{"compound": "Ca2MgGaN", "space_group": "P4/mmm", "method": "DFT (r2SCAN)", "plasma frequency [eV]": 3.12, "rms Fermi velocity [×10⁵ m/s]": 3.76, "resistivity times mean free path [×10⁻¹⁶ Ω m²]": 20.0, "lowest plasma frequency [eV]": 1.81, "highest plasma frequency [eV]": 3.60, "resistivity times mean free path along best axis [×10⁻¹⁶ Ω m²]": 15.5}
{"compound": "FeRh5Ga2", "space_group": "I4/mmm", "method": "DFT (r2SCAN)", "interband ε2 (3 eV)": 16, "interband ε2 (5 eV)": 5.9}
{"compound": "LaPtPO", "space_group": "P4/nmm", "method": "hybrid DFT (HSE06)", "calculated band gap with spin-orbit coupling [eV]": 0.00}
{"compound": "morinite (NaCa2Al2(PO4)2(OH)F4·2H2O)", "method": "DFT (r2SCAN)", "mean Bader basin volume (F) [Å³]": 13.4}
{"compound": "Sr3Pd2Zn3", "space_group": "Cmcm", "method": "DFT (r2SCAN)", "reflectance (450 nm) [%]": 57, "reflectance (550 nm) [%]": 63, "reflectance (633 nm) [%]": 60, "reflectance (650 nm) [%]": 60}
{"compound": "Y2Pd2B2CN", "space_group": "P4mm", "method": "DFT (r2SCAN)", "unscreened plasma energy of free electrons [eV]": 4.71, "least unscreened plasma energy over polarisations [eV]": 4.45, "lowest plasmon [eV]": 13.20, "sunlight absorbed by an opaque piece [%]": 54, "daylight through a 10 nm film [%]": 43, "width of hyperbolic range [eV]": 0.00}
{"compound": "Y6Cu2N", "space_group": "P21/c", "method": "DFT (r2SCAN)", "resistivity times mean free path along worst axis [×10⁻¹⁶ Ω m²]": 48.4}
{"compound": "Zr5Ga2Se2", "space_group": "Cmce", "method": "DFT (r2SCAN)", "energy of formation [eV per atom]": -1.03}
{"compound": "Na4Au2SbP", "space_group": "Amm2", "method": "r²SCAN shifted to the HSE06 gap", "calculated onset above band gap [eV]": 0.32, "onset of direct absorption at 10 per μm [eV]": 1.26, "efficiency of an ideal solar cell 0.5 μm thick by direct absorption [%]": 20.7}
{"compound": "beta-Li2SO4", "space_group": "P21/c", "method": "DFT (r2SCAN)", "mean Bader basin volume (Li) [Å³]": 3.1, "mean Bader basin volume (S) [Å³]": 3.4, "mean Bader basin volume (O) [Å³]": 17.7}
{"compound": "BiGa2OF7", "space_group": "Imm2", "method": "DFT (r2SCAN)", "mean Bader charge (Bi) [e]": 2.26, "mean Bader charge (Ga) [e]": 2.16, "mean Bader charge (O) [e]": -1.27, "mean Bader charge (F) [e]": -0.76}
{"compound": "Cs2RbTiCl6", "space_group": "C2/m", "method": "r²SCAN+U+rVV10", "energy of formation [eV per atom]": -2.18}